Calculated properties

crystal & symmetry & system & method & remark & substitution energy [eV] \\
\hline
Si5C4Ge & Cm & P substituting for Si (site 2 of 5), 1 in 15 & SevenNet-0 (machine-learned potential) & - & 0.88 \\
pyrargyrite (silver thioantimonite) & - & Bi atom occupying a Sb lattice site, 1 in every 4 substituted & PBE+D3 & doubtful: it includes the strain energy of another functional's geometry & 0.02 \\
SbBr3 & C2/m & Cl substituting for Br (site 2 of 2), 1 in 24 & PBE+D3(BJ) & - & -0.12 \\
WIr$_3$O$_8$ & Immm & Bi atom occupying an Ir lattice site (site 1 of 2), 1 in every 6 substituted & DFT (PBE) & - & -0.46 \\
zinc-blende gallium phosphide & F-43m & Ge atom occupying a Ga lattice site, 1 in every 16 substituted & DFT (PBEsol) & doubtful: it includes the strain energy of another functional's geometry & 1.61 \\
SnSi$_5$Ge$_6$ & P3m1 & In atom occupying a Sn lattice site, 1 in every 4 substituted & DFT (r2SCAN) & - & -0.11 \\
HfNbN$_2$ & P-3m1 & Bi atom occupying a Nb lattice site, 1 in every 8 substituted & DFT (PBEsol) & doubtful: it includes the strain energy of another functional's geometry & 6.57 \\
LiCuAl$_{10}$O$_{16}$ & P2/m & Zn atom occupying an Al lattice site (site 4 of 5), 1 in every 10 substituted & DFT (PBEsol) & - & 3.10 \\
CdZn2Te3 & P63mc & In substituting for Zn (site 1 of 2), 1 in 12 & r2SCAN+D3(BJ)-ATM & doubtful: it includes the strain energy of another functional's geometry & 1.08 \\
SnSSe & P6$_3$mc & P atom occupying a Se lattice site, biaxially strained by +0.75% in the ordered crystal's own (0001) plane, 1 out of 8 & PET-OMat-S (machine-learned potential) & doubtful: it includes the strain energy of another functional's geometry & 1.77 \\
Mo4S3Te5 & P3m1 & Se substituting for Te (site 1 of 5), 1 in 15 & rev-vdW-DF2 & - & -0.70 \\
double perovskite Ba$_2$LiOsO$_6$ & - & Bi atom occupying an Os lattice site, 1 in every 4 substituted & revPBE & doubtful: it includes the strain energy of another functional's geometry & 3.30 \\